{"formula": "Nb2Ru4Zn3", "sg": "P-3m1", "case": "99Ru Mössbauer parameters", "xc": "DFT (r2SCAN)", "average Mössbauer isomer shift (IS) referenced to ruthenium metal [mm/s]": -0.24}
{"formula": "IrRu2", "sg": "C2/m", "case": "99Ru Mössbauer parameters", "xc": "DFT (r2SCAN)", "average Mössbauer isomer shift (IS) referenced to ruthenium metal [mm/s]": -0.06}
{"formula": "TaRu5", "sg": "Cmmm", "case": "99Ru Mössbauer spectrum", "xc": "DFT (r2SCAN)", "average Mössbauer isomer shift (IS) referenced to ruthenium metal [mm/s]": 0.04}
{"formula": "Ti6Ru7Al16", "sg": "Fm-3m", "case": "99Ru Mössbauer spectrum", "xc": "DFT (r2SCAN)", "average Mössbauer isomer shift (IS) referenced to ruthenium metal [mm/s]": -0.13}